Computed values

Crystal, Space group, Case, Method, Remark, Result
single gas-phase pair of neutral Li and Ga atoms, -, "lowest electronic state found, relative to the separated-atom limit", scalar-relativistic MP2, not checked against measurements, interaction energy at a separation of 1.3 Å 6.881 eV; interaction energy at a separation of 1.4 Å 4.833 eV; interaction energy at a separation of 1.5 Å 3.339 eV; interaction energy at a separation of 1.6 Å 2.250 eV; interaction energy at a separation of 1.8 Å 0.912 eV; interaction energy at a separation of 2 Å 0.092 eV
clean a-InGaZnO4 slab, -, "surface In atom (bonded to 4 O, and to Cl of the adsorbate; 1.1 Å below the adsorbate-free surface's top heavy atom) beside intact adsorbed AlCl3, 0.86 nm⁻² coverage", r2SCAN ΔSCF on r2SCAN+rVV10 geometries, "its lab check passed, but had no case like this; one small patch, and a learned potential made the glass; its calibration, in a metal, may not carry over", In 3d5/2 XPS binding energy referred to the vacuum level of the surface before adsorption and calibrated to a single measured peak 450.53 eV
gas-phase reaction Al(iPr-amd)Cl2 → AlCl2 + iPr-amd, -, "iPr-amd: N,N'-diisopropylacetamidinate", a collision-limit estimate on r2SCAN-D4//PBE0-D3(BJ) with Lindemann falloff, not checked against measurements, "log k upper limit (base 10, k in s⁻¹) at 300 °C and 100 Pa N2 -25.2"
"hydroxylated α-Al2O3(0001), with 15.3 bridging OH per nm²", -, surface Al atom (bonded to 6 O; 0.9 Å below the surface's top heavy atom; one of 7 alike), r2SCAN on r2SCAN+rVV10 geometries, -, "Q_Bader of Al (ground state) 2.51 e; Q_Bader of Al (final state, incl. core-hole charge) 3.00 e"
the aqueous equilibrium [NbO(OH)4(H2O)]⁻ + Cl⁻ + H⁺ ⇌ [NbOCl(OH)3(H2O)]⁻ + H2O, -, -, PBE0-D3(BJ)/SMD//B3LYP-D4 with 12 explicit outer waters, "not checked against measurements, and ωB97M-V/SMD's mean absolute error on binding constants is 1.8 log units", log10 equilibrium constant (25 °C) 3.0
amorphous HfO2 film on amorphous InGaZnO4, -, "model's only O atom bonded to two Hf, one Ga and one Zn in the amorphous HfO2 in a stack", PBEsol on HSE06 geometries, atoms' shifts narrowly missed their lab check; one small model of the interface; the band offset between the layers probably has the wrong sign, initial-state O 1s BE shift vs. the mean BE inside a-InGaZnO4 -0.38 eV
Mo(cyclo[CCHCHCHCH]) adsorbed on Si-terminated tetragonal MoSi2(112), -, -, r2SCAN+rVV10//rev-vdW-DF2, the same calculation in rev-vdW-DF2 missed its lab check, "energy of formation from Mo(s), CH4(g) and H2(g) 4.54 eV"
"Cu2O(100) with bridging OH at an areal density of 5.6/nm², standing in for copper's native oxide", -, "reaction O-H* + Ru(acac)2(CO)2 → O-Ru(acac)(CO)2* + Hacac (Ru(acac)2(CO)2 = bis(acetylacetonato)dicarbonylruthenium), cell footprint 1.43 nm²", rev-vdW-DF2//r2SCAN+rVV10, not checked against measurements, energy of the adsorbed products relative to the separated reactants -0.53 eV; overall energy change of reaction from isolated reactants to isolated products 0.66 eV; E_des of the gaseous product 1.19 eV
Al3 V1, "I4/mmm, #139", "vanadium-on-aluminum antisite defect, site with mult. 2, site symm. 4/mmm, Al3Ti-type (D0_22) structure", PBEsol + dilute-defect thermodynamics with r2SCAN vibrations, not checked against measurements, log10 of the equilibrium defect concentration per lattice site at 400 °C in the stoichiometric crystal -9.1; log10 of the equilibrium defect concentration per lattice site at 400 °C with 0.2 at.% excess Al -17.5; log10 of the equilibrium defect concentration per lattice site at 400 °C with 0.2 at.% excess V -2.7
wurtzite AlN with 25% Ca and 12.5% Ta on the cation sublattice, -, "zero stress, single Al30Ca12Ta6N48 SQS, homogeneous polarization switching via the nonpolar h-BN-like phase", HSE06 on r2SCAN+rVV10 geometries, not checked against measurements, polarization reversal barrier 166.3 meV per formula unit
layer of NO adsorbed on the scandium/silicon-terminated (010) facet of ScSi (indexed with c < a < b), -, 1.16 nm² of surface per periodic cell, rev-vdW-DF2, the surface itself rearranges; at best metastable in rev-vdW-DF2; the program warned about an electronic state, WF at 6.9 per nm² 3.74 eV; mean Bader charge per adsorbate at 6.9 per nm² -2.08 e
*Ru(C2H5)Cl3 → *Ru(C2H4)Cl3 + *H on RuAl(100) (Al-terminated), -, -, rev-vdW-DF2, this method missed its lab check, forward activation barrier from the adsorbed reactant 1.48 eV
Fe(O2CH)2(g) dissociating to Fe(O2CH)(g) and O2CH(g), -, -, ωB97M-V//ωB97X-D3(BJ), not checked against measurements; a ground state's spin is unsure, BDE(0 K) 5.13 eV
ZB GaAs, -, "pair made of an oxygen atom occupying an arsenic lattice site and a silicon atom occupying an arsenic lattice site (O_As–Si_As), charge 0, atom: O with 3 Ga at 2.02 Å, part of the defect", r²SCAN, -, QTAIM atomic charge of O in the ground state -1.17 e
NH3 on alpha-cristobalite SiO2(101) bearing 4.9 surface Si-H bonds per nm², -, "adsorbed as the whole molecule, 0.61 per square nanometre", r2SCAN+rVV10, -, shortest non-bonded adsorbate N to surface Si distance 3.17 Å; largest adsorption-induced change in N-H bond length 0.001 Å
aqueous cleavage of the Si-N bond of Si(NH2)3-NHSiH3 (a cluster model of silicon nitride) by water (helped by acetic acid), -, "3 added explicit waters, c(etchant) = 1 mol/L, along the associative path", ωB97M-V/C-PCM//B3LYP-D4, "this method missed its lab check; in ωB97M-V/SMD it lies below a neighboring minimum, so is no barrier from that side", Gibbs free energy of the second transition state (H transfer) relative to the separated reactants at 25 °C 6.9 kJ/mol